With r2SCAN meta-GGA, we obtain for Co8Ga (I4/mmm) an incompressibility of 196 GPa.